{"compound": "Y2Pd2Sn", "space_group": "P4/mbm", "method": "DFT (r2SCAN)", "permittivity at 633 nm (ε1)": 1.2, "permittivity at 633 nm (ε2)": 16}
{"compound": "Sr3Mg2Al4", "space_group": "C2/m", "method": "DFT (r2SCAN)", "permittivity at 633 nm (ε1)": -2.5, "permittivity at 633 nm (ε2)": 18}
{"compound": "LaMgSnBi", "space_group": "Pmmm", "method": "r²SCAN+rVV10", "permittivity at 633 nm (ε1)": -6.0, "permittivity at 633 nm (ε2)": 9.7}
{"compound": "Ba3AgO", "space_group": "C2/m", "method": "r²SCAN+rVV10", "permittivity at 633 nm (ε1)": -3.0, "permittivity at 633 nm (ε2)": 6.0}
{"compound": "Ta5Mo4Mn", "space_group": "P4/mmm", "method": "DFT (r2SCAN)", "permittivity at 633 nm (ε1)": -0.74, "permittivity at 633 nm (ε2)": 19}
{"compound": "ZrRhCu2", "space_group": "I4/mmm", "method": "DFT (r2SCAN)", "permittivity at 633 nm (ε1)": 20, "permittivity at 633 nm (ε2)": 19}
{"compound": "Ta4Nb5In", "space_group": "P4/mmm", "method": "DFT (r2SCAN)", "permittivity at 633 nm (ε1)": -6.4, "permittivity at 633 nm (ε2)": 19}
{"compound": "NiCu", "space_group": "P63/mmc", "method": "DFT (r2SCAN)", "permittivity at 633 nm (ε1)": -11, "permittivity at 633 nm (ε2)": 22}